DFT results

r2SCAN molecular dynamics predicts that the recoil ejection of O from the surface of initially bare TiN(100), then modified (added O: 16.8 per nm²) (kick along the outward normal to the O atom, which has 2 O-Ti bonds to the surface and lies 3.24 Å below the highest atom, 0.71 nm² cell at 0 K, one trajectory after a recoil of 10.56 eV) has a peak magnitude of the restoring force acting on the O recoil of 5.61 eV/Å, a height gained by the oxygen atom at the force maximum of 1.07 Å, an emission angle with respect to the normal at the moment the oxygen escapes the surface of 15 degrees, a lateral kinetic energy of the O atom as it clears the surface of 0.07 eV, an E_kin of the slab at the instant the ejected O clears the surface of 0.98 eV and a maximum atomic displacement in the slab as the O atom clears the surface of 0.86 Å.